Simulation summary

Within r2SCAN-L, Ti2S3 [P-31c] is found to have a density of states within about 0.4 eV of the Fermi level of 0.667 states/eV per atom.
The V_Sb^× defect in Ba5SbP2 [Fmmm, no. 69] (32 atoms/cell) was studied in vdW-DF-cx, where its density of states within about 0.4 eV of the Fermi level equals 0.566 states/eV per atom.
The V_Si^× defect (site 3 of 3) in TiFe4Si3 [P4/mmm, no. 123] (32 atoms/cell) was studied in DFT-PBEsol, where its density of states within about 0.4 eV of the Fermi level equals 0.635 states/eV per atom.
SnSi7C2 [Cm] was studied in optB86b-vdW, where its density of states within about 0.4 eV of the Fermi level equals 0.060 states/eV per atom.
Within hybrid DFT (HSE06), the Mo_Ti^× defect (site 2 of 2) in Al5MoTi2 [P4/mmm, no. 123] (32 atoms/cell) is found to have a density of states within about 0.4 eV of the Fermi level of 0.356 states/eV per atom.
The Ag_Pd defect (site 1 of 2) in TiAl3-type InPd3 (substituted fraction x = 1/24) was studied in r2SCAN+rVV10, where its density of states within about 0.4 eV of the Fermi level equals 0.419 states/eV per atom.
Within DFT-PBEsol, low-temperature triclinic iridium ditelluride is found to have a density of states within about 0.4 eV of the Fermi level of 0.405 states/eV per atom.
Within DFT-PBEsol, fluorite plutonium dioxide (remark: doubtful) is found to have a density of states within about 0.4 eV of the Fermi level of 1.141 states/eV per atom and a spin polarisation near the Fermi level of 100 %.
ordered HfS0.5Te1.5 [Pm, no. 6] was studied in BEEF-vdW, where its density of states within about 0.4 eV of the Fermi level equals 0.210 states/eV per atom.
Se substituting for S in Ti5S4 [I4/m] (1 in 12) was studied in SOGGA, where its density of states within about 0.4 eV of the Fermi level equals 0.756 states/eV per atom.
Al substituting for V in V3Co [Pm-3n] (1 in 24) was studied in DFT (r2SCAN), where its density of states within about 0.4 eV of the Fermi level equals 0.875 states/eV per atom.
The S_Mo^× defect in TaMo2TiS8 [P-6m2, no. 187] (36 atoms/cell) was studied in BEEF-vdW, where its density of states within about 0.4 eV of the Fermi level equals 0.399 states/eV per atom.